underdense amorphous InGaZnO4 of density 5.24 g/cm³, In atom (with a share of the trapped electrons; neighbours O at 2.17, 2.23, 2.25 and 2.35 Å; nearest metal Ga at 2.70 Å; 1.94 Å from the defect) at an O vacancy (charge 0; the missing O was bonded to 1 In, 1 Ga and 1 Zn; nearest metals Ga at 1.5 Å, In at 1.9 Å, Zn at 3.0 Å, Zn at 3.4 Å and Zn at 3.7 Å) | HSE06 on r2SCAN geometries (remark: such values missed their lab check, which had only other elements; a learned potential made the glass) | quadrupole coupling C_Q of ¹¹⁵In: 297 MHz | field-gradient asymmetry η: 0.26